First-principles data

PET-OMAD-S (machine-learned potential) predicts that AgBiSiSe4 (I-4) has a volume of 26.4 Å³ per atom.